Computed values

an oxygen adlayer on a Re(0001) slab at -1% strain with the second metal layer replaced by Pd was studied in the mean of r²SCAN and BEEF-vdW, where its O adsorption energy at 1/4 ML equals -3.39 eV, its upright O vibration at 1/4 ML equals 515 cm⁻¹ and its energy of swapping the top two layers under oxygen equals 0.40 eV/atom.